[LDA] AlB2N3 (space group Amm2, #38), pressurized to 2 GPa: volume = 9.2 Å³/atom
[PBEsol] B3 magnesium oxide: density = 2.798 g/cm³, mean distance to the nearest neighbour = 1.981 Å, lattice constant a = 4.574 Å, mean distance from the Mg site to its 4 nearest neighbours = 1.981 Å [expt.: MgO (magnesia, Fm-3m): density 3.58 g/cm³]
[PBEsol] TiO2 (space group Fm-3m), on the lattice of ZrO2: mean distance to the nearest neighbour = 2.191 Å, mean distance from the Ti site to its 8 nearest neighbours = 2.191 Å
[MACE-MPA-0 (machine-learned potential)] Mo2Nb4C3N3 (space group P3m1, #156): lowest optical phonon at the zone centre (negative if imaginary) = -28.76 cm⁻¹
[PBE] SnSiO4 (space group P2): hole mass (harmonic mean over directions) = 4.445 m_e
[SevenNet-l3i5 (machine-learned potential)] VCuI2F (space group C2/m): volume = 23.9 Å³/atom
[PBEsol] ordered Sn0.25Ge0.25Si0.5O2 (space group Immm, #71): volume = 9.3 Å³/atom
[PBEsol] HfMo5N6 (space group P-6m2, #187): density of states within about 0.4 eV of the Fermi level = 0.624 states/eV per atom
[CHGNet 0.3.0 (machine-learned potential)] barium hexaboride (BaB6) (space group Pm-3m, #221) (remark: without LO-TO splitting): highest zone-center phonon = 948 cm-1
[r2SCAN] bcc tantalum: bulk modulus = 202 GPa [expt.: bulk modulus 196.3 GPa (bcc, polycrystal, 298 K)]
[PBE] FeAgGa2 (space group Amm2, #38): density = 8.124 g/cm³, mean distance to the nearest neighbour = 2.618 Å, lattice constant a = 4.307 Å, lattice constant b = 2.765 Å, lattice constant c = 10.41 Å, mean distance from the Fe site to its 8 nearest neighbours = 2.711 Å
[r2SCAN] WPb2 (space group P6_422, #181), constrained to the WSn2 lattice: shear modulus (Hill average) = 72.15 GPa, Young's modulus (Hill average) = 192.7 GPa, elastic constant C11 = 301.2 GPa, elastic constant C12 = 132.2 GPa, elastic constant C13 = 140.9 GPa, elastic constant C33 = 329.7 GPa